{"formula": "BiSbSeTe2", "sg": "R3m", "xc": "PBE+D3(BJ)", "lowest Γ-point phonon frequency excluding acoustic modes (imaginary reported as negative) [cm^-1]": 44.86}
{"formula": "Cr2CN", "sg": "P-3m1", "case": "(0001) slab, 8.1 Å thick film", "xc": "PBE", "work function [eV]": 4.16}
{"formula": "KAuF4", "sg": "I4/mcm", "case": "neutral V_K center, pure-element reservoirs, 24-atom supercell", "xc": "SevenNet-l3i5 (machine-learned potential)", "E_f [eV]": 5.73}
{"formula": "ScBi2SbTe6", "sg": "Cm", "case": "neutral V_Te center (site 2 of 6), 30 atoms per supercell", "xc": "r2SCAN0", "calculated maximum bandgap in the neighbourhood of the Fermi energy [eV]": 1.218, "calculated HOMO-LUMO energy gap ΔE_HL [eV]": 1.218}
{"formula": "moganite (SiO2)", "sg": "C2/c", "case": "(001) slab, 3.4 Å thick film", "xc": "MACE-MPA-0 (machine-learned potential)", "surface energy σ [J/m2]": 0.87, "lab value": "SiO2 (amorphous): mean surface energy = 0.27 J/m² (surface enthalpy)"}
{"formula": "CoPdNi", "sg": "P3m1", "case": "neutral V_Ni center, 27 atoms per supercell", "xc": "PBEsol", "average outward relaxation of the first-neighbor shell around the defect [Å]": -0.011, "displacement d_max of the most displaced host atom [Å]": 0.044}
{"formula": "NiCu2Al3", "sg": "P-3m1", "xc": "PBEsol", "mean density of states in a window of roughly ±0.2 eV centred on E_F [states/eV per atom]": 0.207, "Voigt–Reuss–Hill shear modulus [GPa]": 58.17, "Young's modulus (Voigt–Reuss–Hill average) [GPa]": 153.8, "elastic stiffness coefficient c11 [GPa]": 259.2, "elastic stiffness coefficient c12 [GPa]": 100.9, "elastic stiffness coefficient c13 [GPa]": 71.54}
{"formula": "Ca3LaSn2", "sg": "P-3m1", "xc": "PET-MAD-S 1.6 (machine-learned potential)", "V/N [A^3/atom]": 30.6}